First-principles data

DFT-r2SCAN gives orthorhombic Hf3Ti3MoW2Cu3 (Imm2, orthorhombic) a mean nearest-neighbour (NN) distance of tungsten for a coordination number of 8 of 2.764 angstrom.